Q: What does r²SCAN+rVV10 give for Sr6Ge5N2 in Pmmn?
A: The D_calc is 4.68 g/cm³, the energy relative to competing phases is -7 meV per atom, the atomisation energy per atom is 4.01 eV/atom and the D(E_F) is 0.11 per eV per atom.

Task: estimate the r2SCAN meta-GGA result for tetragonal ScTi4N4 in #87.
Answer: D_calc 4.94 g/cm³, energy relative to competing phases 38 meV per atom, atomisation energy per atom 6.48 eV/atom and D(E_F) 0.32 per eV per atom

Task: estimate the r²SCAN+U result for orthorhombic NaCoRh2O5 in #63.
Answer: D_calc 6.40 g/cm³ and energy relative to competing phases 81 meV per atom

Task: estimate the r²SCAN+rVV10 result for monoclinic NaVCl6 in #15.
Answer: D_calc 2.56 g/cm³ and atomisation energy per atom 3.20 eV/atom

Q: What does r2SCAN meta-GGA give for tetragonal Ta4CrC4 in #87?
A: The D_calc is 12.66 g/cm³, the atomisation energy per atom is 7.88 eV/atom and the D(E_F) is 0.295 per eV per atom.

Task: estimate the r²SCAN+rVV10 result for hexagonal CsSnSb in #186.
Answer: D_calc 5.08 g/cm³, energy relative to competing phases -10 meV per atom and atomisation energy per atom 2.80 eV/atom

Task: estimate the r²SCAN+rVV10 result for monoclinic cadmium(II) iodate in #14.
Answer: D_calc 5.90 g/cm³ and atomisation energy per atom 3.00 eV/atom
In experiments on Cd(IO3)2 (phase not stated), the density is 6.48 g/cm³ (298 K).

Task: estimate the r2SCAN meta-GGA result for CsNa2Sn2Cl7 in Fmm2.
Answer: D_calc 3.02 g/cm³, energy relative to competing phases 29 meV per atom and atomisation energy per atom 3.19 eV/atom

Task: estimate the r2SCAN meta-GGA result for orthorhombic TiNb5InSb in #25.
Answer: D_calc 8.41 g/cm³, atomisation energy per atom 5.44 eV/atom and D(E_F) 1.216 per eV per atom

Task: estimate the r2SCAN meta-GGA result for orthorhombic CsInO in #69.
Answer: D_calc 4.81 g/cm³, energy relative to competing phases 51 meV per atom, atomisation energy per atom 3.19 eV/atom and D(E_F) 0.08 per eV per atom

Task: estimate the r²SCAN+rVV10 result for monoclinic SbAsO3 in #14.
Answer: D_calc 4.83 g/cm³, energy relative to competing phases 42 meV per atom and atomisation energy per atom 4.23 eV/atom

Q: What does r²SCAN+rVV10 give for NdOF in Pnma?
A: The D_calc is 7.22 g/cm³ and the energy relative to competing phases is 22 meV per atom.
Experimentally, NdOF (phase not stated) has a density of 6.69 g/cm³.

Q: What does r2SCAN meta-GGA give for InNbS2 in P-6m2?
A: The D_calc is 5.41 g/cm³, the energy relative to competing phases is -17 meV per atom, the atomisation energy per atom is 4.73 eV/atom and the D(E_F) is 0.38 per eV per atom.

Task: estimate the r2SCAN meta-GGA result for trigonal ZnBe4Te5 in #156.
Answer: D_calc 5.16 g/cm³, energy relative to competing phases 20 meV per atom and atomisation energy per atom 3.27 eV/atom

Task: estimate the r²SCAN+rVV10 result for tetragonal ZrNb2WO4(AsO4)4 in #79.
Answer: D_calc 5.20 g/cm³, energy relative to competing phases 15 meV per atom and atomisation energy per atom 5.61 eV/atom

Q: What does r²SCAN+rVV10 give for orthorhombic Tl2SeS in #69?
A: The D_calc is 7.96 g/cm³, the energy relative to competing phases is 4 meV per atom and the atomisation energy per atom is 2.97 eV/atom.